DFT results

amorphous form of InGaZnO4, O atom (bonded to 2 In and 2 Zn; 3.32 Å from the defect) at an O vacancy (charge 0; the missing O was bonded to 2 In and 1 Zn; nearest metals Zn at 1.7 Å, In at 1.8 Å, In at 2.2 Å, Zn at 2.7 Å and Zn at 3.1 Å) | LAK on r2SCAN geometries (remark: such values missed their lab check; a learned potential made the glass; the sign means little, as η is near 1) | ¹⁷O C_Q: 2.64 MHz